crystal & space group & functional & modulus of elasticity in shear [GPa] & Young's modulus E [GPa] \\
\hline
BiSb$_3$Te$_3$ & R$\bar{3}$m & r2SCAN+rVV10 & 22 & 53 \\
ScSeBr & Pmmn & r2SCAN+rVV10 & 21 & 50 \\
NiCoMn$_2$Ge$_2$ & P2$_1$/m & r2SCAN & 43 & 116 \\
Mg$_4$BaSi$_2$ & P4$_2$/mnm & r2SCAN & 33 & 81 \\
AlCuPt$_2$ & P4/mmm & r2SCAN & 92 & 241 \\
PbLa2O4 & R-3m & r2SCAN & 43 & 114 \\
Se$_2$S & C2 & r2SCAN+rVV10 & 10 & 26 \\
Pd2PtB & C2221 & r2SCAN & 46 & 127 \\
HgMgO$_2$ & P6$_3$/mmc & r2SCAN & 30 & 82 \\
cesium monosilicide (CsSi) & P4$_2$/nmc & r2SCAN+rVV10 & 7 & 17 \\
Fe$_2$Mn$_3$ & R$\bar{3}$m & r2SCAN & 54 & 138 \\
Ga$_2$ZnSiP$_4$ & I$\bar{4}$2m & r2SCAN & 59 & 145 \\